- H at the Σ5 (210)[001] symmetric tilt grain boundary of Al (fcc), interstitial segregant, 1.12 atoms/nm² of boundary: LAK + Landauer transport (remark: the same calculation in r2SCAN missed its lab check on pure metals' clean boundaries; may not be converged) change in specific resistance relative to the clean grain boundary 0.017 fΩ m², specific resistance 0.466 fΩ m², mean probability of electron backscattering at the interface 39.2 %, Landauer–Büttiker conductance per unit area 0.8411 ×10¹⁵ S/m²
- gas-phase reaction Nb(NH2)3F2 + NH3 → Nb(NH2)4F + HF: ωB97M-V//ωB97X-D3(BJ) (remark: this method missed its lab check on transition metals' reaction enthalpies) ΔH of reaction at 298 K 102.6 kJ mol⁻¹, Gibbs free energy change for the reaction at 100 °C and 1 bar 104.0 kJ mol⁻¹, Gibbs free energy change for the reaction at 200 °C and 1 bar 104.3 kJ mol⁻¹, Gibbs free energy change for the reaction at 300 °C and 1 bar 104.5 kJ mol⁻¹, Gibbs free energy change for the reaction at 400 °C and 1 bar 104.6 kJ mol⁻¹
- monoclinic ZrO2 (P21/c), Sb migration by the interstitial mechanism, path: the lowest for long-range travel within one plane, charge -1: PBEsol (remark: a rival form or path lies close; not checked against measurements) migration volume ΔVm = ∂Em/∂P 0.3 Å^3, slope of migration energy vs. tensile biaxial strain in the (001) plane -169 meV/%, strain derivative of the migration barrier for uniaxial stress along [100] (tensile strain positive) 52 meV/%
- wurtzite Zn0.67Mg0.33O with Si on 2.08% of the cation sites and compensating vacancies on 2.08% of the cation sites, stress-free, one quasi-random Zn30Mg16SiO48 cell: r2SCAN+rVV10 (remark: not checked against measurements) squared thickness-mode coupling factor k_t² 13.7 %
- dicopper oxide (Pn-3m), Na_Cu-V_Cu associate, charge -1, atom: O with 3 Cu at 1.82 to 1.83 Å and 1 Na at 2.26 Å, 1.7 Å from the defect: r2SCAN ground-state q_Bader(O) -1.11 e, Δq_Bader(O) relative to the pristine bulk -0.01 e
- 3C-SiC (space group F-43m) doped with 1.5×10²¹ cm⁻³ Tl occupying 3.12% of the Si sites, periodic dopants in the neutral charge state, lattice vectors of the r2SCAN-relaxed undoped host, spin-orbit effects omitted: r2SCAN (remark: not checked against measurements; its carriers are neither clearly free nor bound; the valence band edge is ill-defined) energy shift on doping of the lowest component of the split valence band maximum in the minority-spin channel -0.340 eV, host VBM character of the lowest VBM-derived minority-spin level 48 %, change in energy with doping of the next-to-lowest level split from the top of the valence band, for minority spin 0.369 eV, minority-spin spectral weight of the second-lowest level of the split valence band edge 47 %
- encounter complex for gas-phase conversion of MoO(CH3)3Cl and Al(CH3)3 into MoO(CH3)4 and Al(CH3)2Cl by ligand exchange, 2S+1 = 1: PBE0-D3(BJ)//ωB97X-D3(BJ) (remark: not checked against measurements) 298 K enthalpy referenced to the isolated reactants -56.5 kJ mol⁻¹
- α-cristobalite SiO2(101) slab with single (Q3) silanols at a coverage of 4.9 nm⁻², Ga atom (in C4H10GaO3; bonded to 2 C, and to O of the surface) of the adsorbed product of the step O-GaEt2* + O3 → O-GaEt(CH2CH2-OOOH)* (earlier: GaEt3 binds at O-H and loses Et as C2H6), adsorbate coverage of 0.61 per nm²: PBEsol ΔSCF on r2SCAN+rVV10 geometries (remark: not checked against measurements; the product may have lower forms) Ga 2p3/2 BE shift relative to Ga with 3 C neighbors in free GaEt3 molecules 0.04 eV
- aqueous cleavage of the Si-Si bond of SiH(OSiH3)2-SiH3 (a cluster model of silicon's native oxide) by HF with H3O⁺, 3 extra explicit H2O, [preassociated etchant] = 1 M, associative mechanism: r2SCAN-D4/SMD//B3LYP-D4 (remark: this method missed its lab check) Δ‡G at 25 °C (greatest increase from the reactants or any preceding local minimum) 125.6 kJ mol⁻¹, log10 of the reaction rate per bond in 1/s from the Eyring equation at 25 °C with the preassociated etchant complex at 1 M -9.2
- oxygen vacancy in amorphous In–Ga–Zn–O (In:Ga:Zn = 2:1:2): HISS (remark: a learned potential made the glass; not checked against measurements; leaves out sites that trap nothing; some of its traps are shallow in r2SCAN, and may ionise in a larger cell) site-to-site variation (standard deviation) of the +2/0 level, after any energetically favourable hop at each charge 0.39 eV
- reactant complex of the gas-phase oxidative addition MoHCp(CO)2 + N2H4 → MoH(NH2)2Cp(CO)2, 2S+1 = 1: PBE0-D3(BJ)//ωB97X-D3(BJ) (remark: not checked against measurements) 298 K enthalpy referenced to the isolated reactants -145.0 kJ mol⁻¹
- c-indium sesquioxide, point defect B_In, C2-symmetry In site, q = +2, B relaxed off-centre, phonon–free-carrier scattering off, 1×10²⁰ defects per cm³, 300 K, relaxation time approximation: PBEsol (partly with r2SCAN force constants) + T-matrix and Boltzmann transport (remark: the same calculation in r2SCAN missed its lab check on dopants that give free carriers; the defect's scattering is probably a little low) upper cutoff frequency for 50% of the cumulative phonon thermal conductivity 1.2 THz, phonon mean free path Λ corresponding to a normalized cumulative thermal conductivity of 50% 190 nm
- 4H-carborundum, silicon-site vanadium neighboring hydrogen in an interstitial position, at the k site of Si, total magnetic moment 1 μ_B for q = +1 and 2 μ_B for q = 0: HSE06 (remark: such barriers missed their lab check, and real ones can be far lower) classical thermal barrier for electron capture from the 1D configuration-coordinate model, starting charge state +1 2.26 eV, Marcus barrier height for electron trapping at the defect with charge +1 0.93 eV, classical activation energy for hole capture at charge 0, from the CC diagram 0.57 eV, Marcus-theory energy barrier to hole capture, initial charge 0 0.26 eV
- bare Ge(100), with buckled dimers (p(2×2)), Co atom (bonded to 5 C and Co) of intact adsorbed dicobalt hexacarbonyl tert-butylacetylene, coverage 0.78 per nm²: HSE06 ΔSCF on r2SCAN+rVV10 geometries (remark: its lab check passed, but had no case like this; partly dissociated, with a bond stretched by over 18%; its calibration, in a metal, may not carry over; less sure for a transition metal in a compound) Co 2p3/2 binding energy (referenced to the vacuum level of the adsorbate-free surface, calibrated to one measured line) 785.51 eV
- restructured amorphous Si3N4 with fluorine and NH, one impact of a neutral 50 eV Ar atom, perpendicular incidence, impact site 0.1 Å from the centre of the largest hollow among the top atoms, path missing H (1.7 Å below the top) by 0.24 Å and N (2.5 Å below the top) by 0.37 Å, slab temperature 0 K, at the time of peak projectile force: r2SCAN+rVV10 on r2SCAN geometries (remark: not checked against measurements; one trajectory, not a mean; a learned potential made the glass) potential energy with respect to the substrate at rest and the projectile at infinite separation 12.36 eV
- ZB gallium(III) arsenide, Ga_As-Ga_As associate, charge 0, spin 1, about Cs symmetry, nucleus: As with 4 Ga at 2.45 to 2.48 Å, 3.92 Å from the atom with the most spin, mean of 2 alike: HSE06 (remark: the ground state is unsure; the isotropic part lacks core polarization; in a test radical the isotropic part was over 25% off the all-electron value) arsenic-75 hyperfine tensor eigenvalue with the smallest absolute value 12.5 MHz, ⁷⁵As principal hyperfine coupling constant of intermediate magnitude 13.0 MHz, principal HFCC A(⁷⁵As), greatest in magnitude 33.7 MHz
- gas-phase ligand exchange Ir(acac)3 + BH3 → IrH(acac)2 + BH2OC(CH3)(CHC(CH3)(O)), acac: acetylacetonate: PW6B95-D3(BJ)//ωB97X-D3(BJ) (remark: not checked against measurements) TS enthalpy at 298 K relative to separated reactants (singlet pathway, step 2 of 2) -43.5 kJ mol⁻¹
- cleavage of CH3CH2OH* into CH3CHOH* and H* on the (111) face of rhodium predosed with 2.5 Me-amd per square nanometre, 1.57 nm² cell, Me-amd: N,N'-dimethylacetamidinate: harmonic transition-state theory on RPBE//rev-vdW-DF2 (remark: any barrier to entering the layer is left out) decadic logarithm of the reactive sticking coefficient at 300 °C in the absence of blocking by the layer -15.3
- clean Mo(110), C atom (in C8H20N2Si; bonded to 3 H and C; 4.0 Å above the adsorbate-free surface's top heavy atom; one of 2 alike) of reacted SiH2(NEt2)2 (split into C8H21N2Si (on Mo) and H (on Mo)), adsorbate coverage of 0.65 per nm²: r2SCAN ΔSCF on r2SCAN+rVV10 geometries (remark: not checked against measurements; other products may be lower) core-level C 1s binding-energy shift (relative to C bonded to 3 H and C in gaseous SiH2(NEt2)2, after adding the adsorbate-free surface's work function) -0.93 eV, initial-state part of the C 1s shift (relative to C bonded to 3 H and C in gaseous SiH2(NEt2)2, after adding the adsorbate-free surface's work function) 0.82 eV, final-state (screening) part of the C 1s shift (relative to C bonded to 3 H and C in gaseous SiH2(NEt2)2, after adding the adsorbate-free surface's work function) -1.75 eV
- amorphous SiO2 with one OH group per six Si atoms (Si36O75H6 model), reaction Si-OH + CH3OH → Si-OCH3 + H2O of one molecule with one Si-OH bond, at one 1.61 Å bond selected for a low transition-state energy, attacked Si coordinated by 4 O, leaving O by 1 H and 1 Si, Si–O–H angle 121°: r2SCAN+rVV10 (remark: barely checked against measurements; the glass is a bond-switching model; probably about 0.2 eV too low, to judge by coupled cluster on molecules; the highest of 2 saddles) barrier to reaction from the molecule's energetically most favourable state beside the bond 1.19 eV
- amorphous In-Ga-Zn-O (In:Ga:Zn = 1:1:2), O atom (bonded to 1 In, 1 Ga and 2 Zn; 2.59 Å from the defect) at an O vacancy with one H 2.4 Å away (charge -1; as H on metal; the missing O was bonded to 1 In, 1 Ga and 2 Zn; the metals nearest to the vacant site are Zn at 1.5 Å, Zn at 1.6 Å, In at 2.0 Å, Ga at 3.0 Å and Ga at 3.6 Å): r2SCAN (remark: such values missed their lab check; a learned potential made the glass; it may ionize in a larger cell; metals trap two of the electrons, and in HSE06 such forms are almost never as stable as charge +1; includes a lasting rearrangement of the glass) ¹⁷O quadrupolar coupling constant C_Q 2.48 MHz, quadrupolar asymmetry 0.84
- non-crystalline SiOₓ of composition x = 1.5 (Si44O66 cell), one He atom, at one cell's bottleneck, in a ring of 7 Si and 5 O atoms, centred 2.28 Å from the nearest atom of the undisturbed glass, closest contact He to O 2.38 Å, at the transition state: r2SCAN+rVV10 (remark: the glass is a bond-switching model) Bader topological charge of He -0.02 e, largest atomic displacement u_max (glass atoms only) 0.22 Å, glass strain energy 0.03 eV
- monoclinic hafnium dioxide, Mg_Hf-V_O associate, 3-fold Hf-coordinated O site, mean distance 2.08 Å, total magnetic moment 1 μB for q = -1 and 0 μB for q = -2, metastable configuration for q = -2: HSE06 (1-/2-) double acceptor level above the valence band 5.09 eV, (1-/2-) double acceptor level below the conduction band 0.63 eV
- bare Ru(0001), band of the bend of CH bonded to two C and Ru (mixed with the C-C stretch of CH bonded to two C and Ru; the 5th highest in wavenumber of 7 such; one mode per cell) at the reacting site after the step RuCp2 → Ru(C5H5)* + C5H5*, 1.0 nm² cell: rev-vdW-DF2 (remark: not checked against measurements; the product may have lower forms) IIR per cell (E ⊥ surface) 0.0 km/mol
- amorphous In-Ga-Zn oxide (In:Ga:Zn = 1:4:1), In atom (bonded to 6 O; 2.52 Å from the defect) at an O vacancy (charge +2; the missing O was bonded to 1 In and 3 Ga; nearest metals Ga at 2.1 Å, Ga at 2.2 Å, Ga at 2.3 Å, In at 2.5 Å and Ga at 3.1 Å): r2SCAN (remark: not checked against measurements; a learned potential made the glass; includes a lasting rearrangement of the glass; without the cell's charged background, about 0.2 eV higher per unit of positive charge; with the core hole its sign may differ) In 1s binding energy shift without final-state effects, relative to the In average in the defect-free film 0.07 eV, In 1s binding energy shift in the initial-state approximation, relative to the same atom without the defect -0.07 eV
- ordered Mg0.25Zn0.75Se (P-43m), point defect As_Se, ordered alloy: r2SCAN (remark: the spin is unsure) number of unpaired electrons per defect of charge +2 1, number of unpaired electrons per defect of charge 0 1, number of unpaired electrons per defect of charge -1 0.0, As site-projected magnetic moment inside the PAW augmentation sphere, defect charge +2 0.30 Bohr magnetons, As site-projected magnetic moment inside the PAW augmentation sphere, defect charge 0 0.30 Bohr magnetons
- CH2CHCCCHCHC(a) → CHCHCCCHCHC(a) + H(a) on the Ir(100) facet: harmonic transition-state theory on rev-vdW-DF2 (remark: this method missed its lab check on barriers) base-10 logarithm of the forward reaction rate constant in s⁻¹ at 200 °C 10.8, base-10 logarithm of the forward reaction rate constant in s⁻¹ at 300 °C 11.2, base-10 logarithm of the forward reaction rate constant in s⁻¹ at 400 °C 11.5, log₁₀(k_−1/s⁻¹), reverse step, per site with θ = 1 for each reacting adsorbate, T = 300 °C 7.5
- F_N defect near the interface of SiO2 with the polar faces of GaN, distance from interface 1 3.2 Å, within GaN, (0001) Ga-face in contact with SiO2: HISS (remark: one site in one model; the same calculation in HSE06 missed its lab check) defect transition level (+2/0) above EV of GaN 2.97 eV
- clean hexagonal La2O3(0001) after uptake of 11.6 HBr/nm², A = 1.20 nm² per surface cell: RPBE//r2SCAN+rVV10 (remark: a rebuilt layer, which a real surface needn't reach) ΔE_vac vs. the unmodified surface (referenced to the potential deep in the slab) 2.00 eV
- amorphous Al2O3 with 7.2 OH per nm², C atom (bonded to 3 H and C; one of 6 alike) of intact adsorbed W(NtBu)2(NMe2)2, coverage 0.45 per nm²: PBEsol ΔSCF on r2SCAN+rVV10 geometries (remark: its lab check passed, but had no case like this; one small patch, and a learned potential made the glass; the surface is metastable, as it has a lower form; at best metastable, as a reacted form is lower) C 1s binding energy (referenced to the vacuum level of the adsorbate-free surface, calibrated to one measured line) 289.92 eV
- Sc:HfO2 in the antipolar Pbca phase, 6.25 cation% Sc, with compensating V_O on 1.56% of O sites, epitaxially strained to the (001) plane of the polar phase at -2% biaxial strain, in its own lowest-energy orientation, single Hf30Sc2O63 SQS: PBEsol (remark: not checked against measurements) min(apc, bpc, cpc) 4.917 Å, bpc (apc ≤ bpc ≤ cpc) 5.117 Å, longest pseudocubic lattice constant 5.223 Å
- anatase TiO2 co-doped with 4 Zn and 8 Sb on Ti sites per 12 formula units, lowest in energy of the arrangements tried, relaxed to σij = 0, Cm space group: r2SCAN+rVV10 (remark: not checked against measurements) normalized projection of the VBM onto O atoms 0.73, normalized projection of the VBM onto Zn atoms 0.22, CBM O fraction 0.47, CBM Sb fraction 0.44, CBM Zn fraction 0.08